{"formula": "gas-phase dissociative electron attachment e⁻ + RhCp(CNMe) → RhCp⁻ + CNMe", "case": "CNMe: methyl isocyanide", "xc": "ωB97M-V//ωB97X-D3(BJ)", "remark": "not checked against measurements; a ground state's spin is unsure", "thermochemical threshold energy at 0 K [eV]": 1.17}
{"formula": "the gas-phase dissociative ionization e⁻ + GeCl4 → GeCl3⁺ + Cl + 2 e⁻", "xc": "ωB97M-V//ωB97X-D3(BJ)", "remark": "not checked against measurements", "thermochemical threshold energy at 0 K [eV]": 12.26}
{"formula": "the gas-phase dissociative ionization e⁻ + SeOF2 → SeOF + F⁺ + 2 e⁻", "xc": "r²SCAN-D4//ωB97X-D3(BJ)", "remark": "not checked against measurements", "thermochemical threshold energy at 0 K [eV]": 21.24}
{"formula": "gas-phase dissociative electron attachment e⁻ + B(OiPr)2 → B(OiPr) + OiPr⁻", "xc": "r²SCAN-D4//ωB97X-D3(BJ)", "remark": "not checked against measurements", "thermochemical threshold energy at 0 K [eV]": 2.18}